DFT results

Q: What does GGA-PBEsol give for WMnFeAl [F4̄3m, #216]?
A: The ΔH_f is -0.29 eV/atom.